Simulation summary

CaCu5-type LaCo5, +2% isotropic strain within the (0001) plane / DFT-PBE / strain component in the direction normal to (0001) -2.075 %